Simulation summary

PBEsol ΔSCF on r2SCAN+rVV10 geometries run on amorphous HfO2 with 6.7 OH per nm², N atom (bonded to 2 C and Al) of intact adsorbed Al(NMe2)3, coverage 0.84 per nm² (remark: not checked against measurements; one small patch, and a learned potential made the glass; at best metastable, as a reacted form is lower) finished: N 1s XPS chemical shift from N bound to 2 C and one Al in gas-phase Al[N(CH3)2]3 = -1.04 eV